DFT results

low-density a-InGaZnO4 (ρ = 5.53 g/cm³), O atom (bonded to 2 In and 2 Zn; 2.44 Å from the defect) at an O vacancy (charge +2; the missing O was bonded to 2 In, 1 Ga and 1 Zn; nearest metals Zn at 2.2 Å, In at 2.5 Å, In at 2.6 Å, Ga at 3.0 Å and Ga at 3.3 Å)
functional: DFT (r2SCAN)
remark: such values missed their lab check; a learned potential made the glass; includes a lasting rearrangement of the glass
¹⁷O QCC (C_Q): 2.70 MHz
EFG asymmetry parameter η: 0.62